1. CCl3F3Si [C2/m]: r2SCAN+D3(BJ) (remark: doubtful) hole conductivity effective mass (directional harmonic mean) 3.345 m_0